First-principles data

| crystal | space group | case | experiment | theory | remark | result |
|---|---|---|---|---|---|---|
| YSc3Ni4 | R-3m | - | - | r2SCAN | - | bulk modulus B_0 96 GPa |
| Ta4NiGa | I422 | - | - | r2SCAN | - | magnetic moment 0.00 μB/atom |
| BiGa2Se4 | P4/nnc | - | - | HSE06+D3 | - | average volume per atom 25.4 Å^3/atom |
| ZnGeAsP | Cc | - | - | DD-r²SCANH with spin-orbit coupling | - | bandgap difference (lowest direct − fundamental, DD-r2SCANH) 0.08 eV |
| Ca2Al2Se5 | P-3m1 | - | - | HSE06 | - | calculated minimum direct energy gap 1.69 eV |
| C-type La2O3 | - | - | La2O3 (P-3m1): electronic permittivity 4 (from refractive index squared) | HSE06 | - | high-frequency dielectric constant 3.72; lowest optical phonon frequency at Γ 79 cm⁻¹; highest optical phonon frequency for q → 0 including the nonanalytic term 548 cm⁻¹ |
| Sr2Al6O11 | Pnnm | - | - | HSE06 | - | calculated E_gap 5.93 eV |
| Sr2RuN2 | I4/mmm | - | - | r2SCAN | - | enthalpy of formation -0.61 eV per atom |
| InAlSeS2 | Cmc21 | - | - | r2SCAN | - | electronic dielectric permittivity ε_el (r2SCAN meta-GGA) 5.61 |
| HfSnO4 | Cmmm | - | - | r2SCAN | - | highest principal lattice thermal conductivity (LTC) at 300 K from an r2SCAN phonon BTE calculation 46.83 W m⁻¹ K⁻¹ |
| CaZnO2 | Pnma | - | - | r2SCAN | - | m*_DOS,e 0.37 m_0; hole density-of-states effective mass 4.57 m_0; smallest vertical gap to the next band up among states near the conduction band edge 1.17 eV; electron effective mass in the lightest direction 0.34 m_0; electron effective mass in the heaviest direction 0.43 m_0; splitting between the spin-up and spin-down conduction band minima 0.00 eV |
| SrMg2N2 | P-3m1 | - | - | r²SCANh | - | magnetic moment 0.00 μB/atom |
| breyite (CaSiO3) | P-1 | - | density 2.8 g/cm³ (wollastonite) | r2SCAN | - | ρ 3.08 g/cm³; decomposition energy (negative if stable) 14 meV/atom; cohesive energy (E_coh) 6.32 eV per atom |
| Li4Co3Ti3Sb2O16 | Cm | - | - | r²SCAN+U+rVV10 | - | bulk modulus B_0 145 GPa |
| Tl2BaSnTe4 | I-42m | - | - | r2SCAN | - | ρ 6.68 g/cm³; decomposition energy (negative if stable) 5 meV/atom; cohesive energy (E_coh) 3.09 eV per atom |
| Ba2LaTaO6 | C2/m | - | - | r²SCAN0 | - | average volume per atom 16.0 Å^3/atom |
| Zr3GaN | Cmcm | - | - | r2SCAN | - | ρ 6.92 g/cm³; decomposition energy (negative if stable) -61 meV/atom; cohesive energy (E_coh) 6.12 eV per atom; DOS at E_F 0.52 per eV per atom |
| Li2HgSiTe4 | I-42m | - | - | DD-r²SCANH with spin-orbit coupling | - | calculated E_gap 1.50 eV |
| Ca2GeVO6 | P21/c | element: Ge | - | harmonic phonons in HSE06 (with PBEsol+U's Born charges) | - | 1D u_rms (Ge, 0 K, HSE06) 0.0327 Å; 1D u_rms (Ge, 298 K, HSE06) 0.054 Å |
| double perovskite Ca2ScNbO6 | - | - | - | r2SCAN | - | bulk modulus B_0 166 GPa |
| Ho5Tl4 | P63/mcm | - | - | r²SCAN, for the best-conducting or the mean polarisation | above a zero of ε1 at 0.53 eV that is too damped to count | lowest plasmon resonance energy (max-conductivity or avg. polarization) 11.47 eV |
| CdIn3AsTe4(010) surface | P1 | - | - | r2SCAN | - | surface energy 0.36 J m-2 |
| InAsSe(201) surface | Pnma | - | - | r²SCAN+rVV10 | may be polar | surface energy 0.61 J m-2 |
| LiCr2Mo3O12 | P-1 | - | - | r²SCAN+U | - | maximum local magnetic moment 2.42 μB; net magnetization 0.00 T; energy change from FM to the most stable non-FM ordering -25 meV per magnetic atom |